Calculated properties

r²SCAN predicts that H_i in amorphous InGaZnO4 generated with a cooling rate of 270 K/ps (charge -1 (hydroxyl), O–Zn bond lengths 2.01, 2.07 and 2.07 Å, H to next O 2.46 Å) (remark: a learned potential made the glass; this method's wavenumbers just missed their lab check) has a harmonic ν(O-H) of 3654 1/cm, a R_O-H of 0.971 Å and a net charge on H by Bader partitioning of 0.60 e.